Computed values

compound & space group & system & functional & remark & CBM effective mass [m₀] \\
\hline
C$_{24}$H$_{20}$ClNO$_{2}$Te$_{2}$ & P$\bar{1}$, no. 2 & - & rev-vdW-DF2 & doubtful & 7.95 \\
C$_{6}$H$_{2}$Cl$_{2}$N$_{2}$O & P2$_{1}$2$_{1}$2$_{1}$, no. 19 & lattice fixed to that of C$_{6}$H$_{2}$Br$_{2}$N$_{2}$O & TASK & doubtful & 5.75 \\
La$_{2}$Te$_{2}$S & R$\bar{3}$m, no. 166 & -1.5% (0001) biaxial strain & TASK & - & 0.62 \\
Mg$_{2}$Ge$_{5}$ZnO$_{8}$ & P4mm, no. 99 & - & r²SCAN+rVV10 & doubtful: the gap is so narrow that the bands may be inverted & 0.45 \\
Rb2SiF6 & Fm-3m & on the lattice of Cs2SiF6 & r²SCAN & - & 0.57 \\
InIrF$_{6}$ & R$\bar{3}$, no. 148 & - & r²SCAN & - & 1.75 \\
AlNbO$_{4}$ & Cmcm, no. 63 & - & r²SCAN & doubtful: two programs disagree under PBEsol & 2.06 \\
RbVCl6 & C2/m & - & GGA-PBEsol & - & 1.86 \\
NaBeAs & P4/nmm, no. 129 & - & MS2 & doubtful & 0.46 \\
C$_{7}$H$_{5}$P & Pc, no. 7 & ε_[010] = +0.5%, uniaxial & r²SCAN & doubtful: the cell may not be fully relaxed & 2.38 \\
ZrMoWO$_{8}$ & Cm, no. 8 & +1.5% axial strain along [010] at fixed cross-section & GLLB-SC & - & 1.22 \\
C$_{10}$H$_{6}$Se$_{2}$ & P$\bar{1}$, no. 2 & P = 1.5 GPa & r²SCAN+D3(BJ) & - & 1.17 \\
W$_{2}$MoSe$_{6}$ & P$\bar{6}$m2, no. 187 & - & r²SCAN+D3(BJ) & doubtful & 0.60 \\
C$_{18}$H$_{12}$P$_{4}$ & P$\bar{1}$, no. 2 & P = 2 GPa & HLE17 & - & 0.85 \\
SrPdO3 & P63/mmc & on the lattice of BaPdO3 & r²SCAN & - & 1.12 \\
CaBiSe$_{2}$Br & C2/m, no. 12 & - & N12 & - & 0.30 \\
PtF$_{4}$ & I4$_{1}$md, no. 109 & +1.5% axial strain along [110] at fixed cross-section & GGA-PBEsol & doubtful: the cell may not be fully relaxed & 3.86 \\
In$_{2}$C$_{3}$N$_{6}$ & C2/m, no. 12 & - & r²SCAN & - & 0.62 \\
C12H14N4O2 & P21/c & - & HLE16 & - & 4.83 \\
RbLiTeBr$_{4}$Cl$_{2}$ & C2, no. 5 & - & MGGAC & - & 1.46 \\
Al2Te2ClBr & Cm & - & HSE06+D3 & - & 0.36 \\
AuAl3In2Se8 & P-4 & - & vdW-DF-cx & - & 0.15 \\
CH$_{3}$N$_{3}$O$_{2}$Se & P$\bar{1}$, no. 2 & lattice fixed to that of CH$_{3}$N$_{3}$O$_{2}$S & rVV10 & - & 2.78 \\
ZnAl$_{4}$As$_{4}$Te & R3m, no. 160 & - & MS2 & - & 0.35 \\